Calculated properties

CsSnI3 in #194; HSE06; calculated bandgap: 1.69 eV